[PBEsol ΔSCF on r2SCAN geometries] α-Al₂O₃, Ca_Al, charge -1, atom: O with 3 Al at 1.79 to 1.91 Å and 1 Ca at 2.08 Å, 2.1 Å from the defect (remark: such values missed their lab check): core-level O 1s binding-energy shift (relative to the perfect crystal) = -1.03 eV